First-principles data

interstitial-type H defect near the boundary of non-crystalline La2O3 on non-crystalline HfO2 (2.6 Å into the amorphous HfO2 from interface 1, bonded to 1 O at charge +1, bonded to 1 Hf + 2 La at charge -1) was studied in HISS (remark: one site in one model; a metastable level in HSE06; the H stays a proton, with its electrons on the stack's own atoms; not converged with the cell's size; a charge may be bound only by the small cell; the same calculation in HSE06 missed its lab check), where its (+1/0) charge transition level above the a-La2O3 VBM equals 4.81 eV.